DFT results

Formula & Symmetry & Case & Functional & Remark & Surface energy σ [J m-2] \\
\hline
TaPtNiCu & I-4m2, tetragonal & (100) face, 3.8 Å film & PBEsol & - & 2.56 \\
Ba4Mg5La & P4/mmm, tetragonal & (110) face, 11.8 Å film & SOGGA & doubtful: it includes the strain energy of another functional's geometry & 0.54 \\
Ta2MoPd & P4/mmm & (110) surface, 11.4 Å film & r²SCAN-L & doubtful: it includes the strain energy of another functional's geometry & 2.19 \\
ScBi3O6 & P21/c, monoclinic & (010) face, 12.3 Å film & PBEsol & doubtful: the cell isn't fully relaxed & 0.50 \\
Ir3Si & I4/mcm, tetragonal & (101) face, 8.7 Å film & SevenNet-l3i5 (machine-learned potential) & - & 1.91 \\
cubic Ca2Sn & Fm-3m, cubic & (110) face, 10.6 Å film & PET-OMAD-S (machine-learned potential) & - & 0.62 \\
Ru3Co2Ni & P3m1 & (11-20) surface, 3.9 Å film & PBEsol & - & 3.13 \\
hexagonal CsVCl3 & P63/mmc, hexagonal & (11-20) face, 14.4 Å film & PET-OMat-S+D3(BJ) (machine-learned potential) & not the ground state & 0.27 \\
NbCu2 & P6/mmm, hexagonal & (11-20) face, 8.5 Å film & optB86b-vdW & doubtful: it includes the strain energy of another functional's geometry & 2.46 \\
FeCoPt2 & I4/mmm & (100) surface, 9.4 Å film & HSE06 & doubtful: it includes the strain energy of another functional's geometry & 2.28 \\
PtNi3 & R-3m, rhombohedral & (10-10) face, 5.3 Å film & PBEsol & - & 2.32 \\
MgSc2Co & P4/mmm, tetragonal & (110) face, 4.4 Å film & HISS & doubtful: it includes the strain energy of another functional's geometry & 1.39 \\